Computed values

DFT-HSE06 predicts that KScSe2 [R-3m, No. 166] (in the unit cell of KScS2) has a calculated lowest direct band-gap energy E_dir of 3.070 eV.